DFT results

1. silicon monophosphide in R-3m, freestanding sheet, thickness of 2 layers: r2SCAN+D3(BJ) ionization potential (IP) 5.54 eV